Q: What does r²SCAN, with independent particles give for Ni3As (I-4, No. 82)?
A: The imaginary refractive index k of the film at 193 nm is 1.77 and the film refractive index at 193 nm is 1.91.

Q: What does r2SCAN give for ZrMoC2 (R-3m)?
A: The magnetization M is 0.00 μB/atom.